Computed values

Cu(P(CH3)3)Cp adsorbed on Al/Cu-terminated η2-CuAl(001) (axes b < c < a)
functional: rev-vdW-DF2
Cu-C bond length within the adsorbate: 2.27 Å